Simulation summary

zinc-blende GaP (space group F-43m), N on P's site next to a vacancy of P, charge -1 / r2SCAN / P Bader charge (one atom, 3.1 Å from the defect center): -0.80 e / P Bader charge (mean of 2 atoms, 3.3 Å from defect centre): -0.81 e / Ga Bader charge (one atom, 3.8 Å from the defect center): 0.98 e / Ga Bader charge (one atom, 3.9 Å from the defect center): 0.55 e / Ga Bader charge (one atom, 4.1 Å from the defect center): 0.78 e / P Bader charge (one atom, 4.2 Å from the defect center): -0.82 e
gas-phase abstraction reaction between Cu(Me-amd) and hydrogen atoms producing Cu(CH$_3$NC(CH$_3$)NCH$_2$) plus H$_2$, Me-amd: N,N'-dimethylacetamidinate / transition-state theory with Eckart tunneling on r²SCAN-D4//ωB97X-D3(BJ) (remark: not checked against measurements; in ωB97M-V at 300 °C it's limited by collisions, so only an upper bound; overstated, as the saddle lies below the reactants) / log₁₀ of the rate coefficient in cm³ molecule⁻¹ s⁻¹ at 100 °C in the high-pressure limit: -8.7 / log₁₀ of the rate coefficient in cm³ molecule⁻¹ s⁻¹ at 200 °C in the high-pressure limit: -8.6 / log₁₀ of the rate coefficient in cm³ molecule⁻¹ s⁻¹ at 300 °C in the high-pressure limit: -8.6 / log₁₀ of the rate coefficient in cm³ molecule⁻¹ s⁻¹ at 400 °C in the high-pressure limit: -8.5
amorphous In-Ga-Zn oxide (In:Ga:Zn = 3:2:1), O atom (neighbours Ga at 1.82 Å (which has 4 O), In at 2.11 Å (6 O), In at 2.22 Å (6 O)), defect-free, quenched sample 7 / LAK ΔSCF on r²SCAN geometries (remark: not checked against measurements; a learned potential made the glass) / E$_B$(O 1s) − ⟨E$_B$(O 1s, defect-free film)⟩: 0.15 eV
clean Si$_{0.75}$Ge$_{0.25}$(001)(2×1), band of the scissor of PH2 bonded to Si (one mode per cell) at the reacting site after the step PH3(g) → PH2* + H* (at the two atoms of one dimer (bare Si and bare Si)), 2.4 nm² per periodic cell / rev-vdW-DF2 (remark: not checked against measurements; the product may have lower forms) / out-of-plane IR intensity per cell: 2.0 km/mol
second transition state in the aqueous cleavage of the Si-Si bond of SiH3-SiH3 (a cluster model of silicon) by OH⁻, 2 further explicit waters, etchant at 1 mol/L, associative path; at this point: Si-Si breaks / ωB97M-V/SMD//B3LYP-D4 / Si–Si(leaving group) Wiberg bond index: 0.60 / IAO partial charge of the central Si: 0.77 e / net atomic charge of the leaving Si from IAO population analysis: -0.02 e
zinc-blende SiGe (space group F-43m), Ga on Si's site next to interstitial H, an ordered alloy, charge -1, spin 1/2, about Cs symmetry, nucleus: Ge with 4 Si at 2.39 to 2.40 Å, 5.81 Å from the atom with the most spin / r²SCAN on HSE06 geometries (remark: this charge is never the stable one; probably depends on the cell's size) / Voronoi spin population of the atom: 0.009 electrons
HfO$_2$ (amorphous, surface OH: 6.7 nm⁻²), band of the antisymmetric Hf-O stretch of O bonded to two Hf (one mode per cell) at the reacting site after the step O-HfCl3* + H2O → O-HfCl2(OH)* + HCl (earlier: HfCl4 binds at O-H and loses Cl as HCl), 1.2 nm² per periodic cell / r²SCAN+rVV10 (remark: such values missed their lab check in r2SCAN+rVV10; one small patch, and a learned potential made the glass; the product may have lower forms) / harmonic vibrational wavenumber ν̃: 796 cm^-1 / harmonic wavenumber after deuteration (H → D): 792 cm^-1
SiO$_2$ (amorphous, surface OH: 4.1 nm⁻²), band of the symmetric Si-O stretch of O bonded to C and Si (mixed with the symmetric Si-O stretch of O bonded to two Si; motion of the slab's own bonds; one mode per cell) at the reacting site after the step O-H* + Si(nPr)(OMe)3 → O-Si(OMe)3* + C3H8, 1.5 nm² per periodic cell / rev-vdW-DF2 (remark: one small patch, and a learned potential made the glass; the product may have lower forms) / mean bond length ⟨r⟩ of the stretching bonds: 1.638 Å
4H-SiC(0001)–H (one H per topmost Si) after Br substitution at 3.1 sites per nm², reaction H(surface) + 1/2 Br2(g) → Br(surface) + 1/2 H2(g), 0.98 nm² slab cell / r²SCAN+rVV10 (remark: this method missed its lab check on metals; on the hexagonally stacked one of this polytype's two terraces) / mean reaction energy between zero coverage and this coverage: -1.48 eV
Pca2_1 Hf$_{0.5}$Zr$_{0.5}$O$_2$(111) ferroelectric capacitor with Pt(111) electrodes under short-circuit boundary conditions, thickness = 8 cation planes, ordered alloy configuration, misfit strain applied to the fcc Pt electrodes, abrupt interfaces and a single domain assumed, polarization w.r.t. nonpolar cubic fluorite / PBEsol with a finer k-mesh on r²SCAN+rVV10 geometries (remark: the same calculation in HSE06 missed its lab check; an electrode reconstructed) / Φ$_n$ (P pointing away from the interface): 2.12 eV / conduction-band offset from the electrode Fermi level (P toward the interface): 2.11 eV / Schottky barrier for holes Φ$_{Bp}$ (P away from the contact): 1.90 eV / Schottky barrier for holes Φ$_{Bp}$ (P toward the contact): 1.91 eV
GaN(0001) with 0.75 ML Cl (relative to top-layer Ga), ligand transfer Cl* + HCOOH → HCOO* + HCl, which hands HCOO to a top Ga atom (originally bonded to 3 N and 2 Cl), 1.05 nm² slab cell / ωB97M-V//r²SCAN+rVV10 (remark: not checked against measurements; includes a rearrangement after desorption; other bonds change too; the polar slab has an unscreened field; the product has a lower form) / desorption energy (E$_{des}$) of the gas-phase product: -0.14 eV
bare Ir(111), ordered monolayer of the carboxylic acid C9H18O2 (R-COOH → RCOO* + ½ H2, R = octyl), 3.93 molecules per nm², 1 per cell / rev-vdW-DF2 (remark: not checked against measurements) / Φ$_{bare}$: 5.78 eV
gaseous Sn(NMe2)2, name: bis(dimethylamido)tin / binary-encounter-Bethe (BEB) theory on Hartree-Fock orbitals with an ωB97M-V threshold (remark: this method missed its lab check) / maximum total electron-impact ionization cross section: 20.0 Å²
ferroelectric LiTaO$_3$, iron interstitial ($\mathrm{Fe_{i}}$) / r²SCAN with HSE06 band edges (remark: a lower state may be missing; less sure for a partly filled d or f shell; a charge may not be stable; the host's gap is unsure) / ε(2-/0) − E$_v$: 5.20 eV / E$_c$ − ε(2-/0): 0.24 eV
2H-WS$_2$ (space group No. 194), sulfur vacancy (VS), spin magnetic moments of 0 and 1 μB in charge states 0 and -1, respectively / r2SCAN (remark: from an extrapolated curve; such barriers missed their lab check, and real ones can be far lower) / classical electron-capture energy barrier from the crossing of the configuration-coordinate curves, initial charge 0: 0.03 eV
polar orthorhombic (Pca21) Hf$_{0.5}$Zr$_{0.5}$O$_2$ with La on 6.25% of the cation sites and Cl on 3.12% of the anion sites, stress-free, Hf$_{15}$Zr$_{15}$La$_2$O$_{62}$Cl$_2$ SQS supercell, one configuration / r²SCAN+rVV10 (remark: not checked against measurements) / B$_{VRH}$: 196 GPa / VRH shear modulus: 100 GPa
RuO$_2$ (ruthenium oxide) (space group No. 136), diffusion of interstitial carbon, fastest direction: [001], at 1 bar CH$_4$ and 1 bar H$_2$, dilute limit, compound formation neglected / r²SCAN+rVV10 + harmonic transition-state theory on rescaled r²SCAN geometries and vibrations (remark: not checked against measurements; run without spin, though r2SCAN would give the crystal moments; one hop wasn't confirmed by a DFT saddle, so a barrier may be higher) / log₁₀ of the permeability Φ (atoms m⁻¹ s⁻¹) at 100 °C: -34.5 / log₁₀ of the permeability Φ (atoms m⁻¹ s⁻¹) at 400 °C: -7.1 / log₁₀ of the permeability Φ (atoms m⁻¹ s⁻¹) at 800 °C: 5.8
Ge, indium–silicon complex (InGe–SiGe), at the measured lattice, charge -1, C3v symmetry, local vibrational mode: the 2nd highest of 2, mainly a stretch of In-Si / PBEsol / harmonic frequency calculated in the 64-atom host supercell with one k-point: 357 cm^-1
MgO (magnesium oxide), sulfur atom occupying an oxygen lattice site (SO), charge +3, spin 1/2, about C1 symmetry, nucleus: O with 1 S at 1.69 Å and 4 Mg at 2.08 to 2.30 Å, 1.69 Å from the atom with the most spin / r²SCAN on HSE06 geometries (remark: this charge is never the stable one) / e²qQ/h for ¹⁷O: -13.3 MHz / Voronoi spin population of the atom: 0.015 electrons
anatase TiO2 (space group I41/amd), Mg on Ti's site next to interstitial H, charge -1, C1 but nearly Cs symmetry, local vibrational mode: the highest of 2, mainly a stretch of O-H / r2SCAN / kinetic energy distribution (KED) fraction for the H atom in the defect: 0.94 / normalized kinetic energy distribution (KED) weight in the mode for a neighboring O atom 0.97 Å away from the defect's H: 0.06 / tilt of the defect H atom's oscillation direction away from the c-axis: 83 °
amorphous In-Ga-O with In:Ga = 3:1, 15 O atoms (those within 4 Å of the defect) at an O vacancy holding two H (charge 0; as two H on metals; the missing O was bonded to 2 In and 2 Ga; nearest metals Ga at 1.8 Å, In at 2.3 Å, Ga at 2.5 Å, In at 2.6 Å and Ga at 3.5 Å) / r2SCAN (remark: not checked against measurements; a learned potential made the glass) / average defect-induced change in the initial-state O 1s binding energy of the same atoms: 0.01 eV
amorphous InGaZnO_x (In/Ga/Zn molar ratio 1/3/6), O atom (bonded to 1 Ga and 2 Zn; to 1 In, 1 Ga and 1 Zn without the defect; 2.59 Å from the defect) at an O vacancy (charge +2; the missing O was bonded to 1 In and 3 Zn; nearest metals Zn at 2.0 Å, Zn at 2.0 Å, In at 2.4 Å, Zn at 2.5 Å and Zn at 2.9 Å) / r2SCAN (remark: such values missed their lab check; a learned potential made the glass) / ¹⁷O QCC (C_Q): 3.93 MHz / EFG asymmetry parameter η: 0.33
clean Co(0001), reaction Ti(NMe2)3* → Ti(NMe2)2* + NMe2* (further dissociation; following Ti(NMe2)4 → Ti(NMe2)3* + NMe2*; the grafted Ti is bonded to three Co of the surface), in-plane supercell area 0.84 nm² / r²SCAN+rVV10 / d(Ti–N) at the TS (bond cleaved): 3.41 Å / lower bound on ν$_{imag}$ at the transition state: 92 cm^-1
Nb$_4$N$_3$ (niobium nitride) (space group No. 139), Pt impurity, chemical-potential range limited by precipitation of the pure elements or by vacancies forming spontaneously, without other compounds as competing phases / optB86b-vdW on r²SCAN geometries (remark: the same calculation in r2SCAN missed its lab check) / equilibrium activation energy for diffusion by the Nb vacancy mechanism, relative to its most stable site (Nb-rich limit): 4.96 eV / N-rich equilibrium activation enthalpy of diffusion via V_Nb, with its most stable site as the zero of energy: 2.95 eV